Simulation summary

rutile hafnia(001) surface, 9.6 Å thick film by DFT (LDA) => electron affinity 2.42 eV [experiment: HfO2 (phase not stated): electron affinity 2.7 eV]